CaZnF4 [P4/mmm]
functional: DFT-PBEsol
ΔE_mix vs. Fm-3m CaF2 and Fm-3m ZnF2: 38.11 meV atom⁻¹

Ca3ZnF8 [Pm-3m]
functional: DFT-PBEsol
remark: doubtful: the cell and its end members may not have kept one structure
ΔE_mix vs. Fm-3m CaF2 and Fm-3m ZnF2: 27.68 meV atom⁻¹